| formula | system | functional | remark | log10 of the reactive sticking probability at 300 °C, assuming no blocking by the layer |
|---|---|---|---|---|
| the reaction Ru(CO)5* → Ru(CO)4* + CO* on Ru(0001) precovered with 10.1 O per nm² | 1.59 nm² cell | harmonic transition-state theory on optB88-vdW//rev-vdW-DF2 | the same calculation in rev-vdW-DF2 missed its lab check on clean surfaces' barriers; may be too fast, as any rise to the separated fragments isn't counted | 0.0 |
| NH3* → NH2* + H* on Rh(211) at a MeCp precoverage of 1.7 nm⁻² | 1.78 nm² cell | harmonic transition-state theory on optB88-vdW//rev-vdW-DF2 | the same calculation in rev-vdW-DF2 missed its lab check on clean surfaces' barriers; the layer has a lower arrangement that the search missed; any barrier to entering the layer is left out | -2.4 |
| reaction Mo(CH2CHCH2)Cp(CO)2* → Mo(cyclo[CCHCHCHCH])(CH2CHCH2)(CO)2* + H* on Mo(321) precovered with 1.8 (Cp) per nm² | 1.67 nm² cell | harmonic transition-state theory on optB88-vdW//rev-vdW-DF2 | the same calculation in rev-vdW-DF2 missed its lab check on clean surfaces' barriers; may be too fast, as any rise to the separated fragments isn't counted | 0.0 |